Calculated properties

* amorphous Si3N4 film surface with NH2 and NH site densities of 4.3 and 4.3 nm⁻², respectively, reaction [C5H7O2]* + Ru(C6H6)(chd) → [C5H7O2]Ru(C6H6)* + chd (Ru(C6H6)(chd) = (benzene)(1,3-cyclohexadiene)ruthenium) at a full inhibitor layer of acetylacetone (enol) (bound by Hacac + NH2* → C5H7O2* + NH3; 3.4 per nm²), less one molecule per cell,, 1.16 nm² cell, gas at 10 Pa: transition-state theory on r2SCAN+rVV10 (remark: not checked against measurements; from a constrained structure, not a true saddle; its edge-sharing tetrahedra may be unusually reactive; one patch of a glass that a learned potential made; the slab has a lower form; the true top may be higher; with estimated vibrations) Arrhenius E_a of the reaction from the adsorbed state at 250 °C 2.66 eV, log10 of the forward prefactor in s⁻¹ at 250 °C, with the adsorbed state as the initial state 13.3, log10[k(250 °C)/s⁻¹] for the adsorbed precursor state reacting -12.4, log10 of the reactive sticking coefficient at 250 °C -24.7
* methylated amorphous SiO2 (a model of SiOCH), with 2.8 Si-CH3 and 1.4 OH per nm², reaction phenol → OPh* + H* (by O-H scission, opening one of the surface's Si-O bonds), 1.45 nm² cell, gas at 10 Pa: transition-state theory on r2SCAN+rVV10 (remark: this method missed its lab check on sticking probabilities; one patch of a glass that a learned potential made; the slab may have a lower form) Arrhenius E_a of the reaction from the adsorbed state at 250 °C 1.07 eV, log10 of the forward prefactor in s⁻¹ at 250 °C, with the adsorbed state as the initial state 12.5, log10[k(250 °C)/s⁻¹] for the adsorbed precursor state reacting 2.3, log k_b (base 10, backward reaction, s⁻¹) at 250 °C 2.1, lg(r_f / s⁻¹) per site, reverse reaction excluded, T = 250 °C -3.9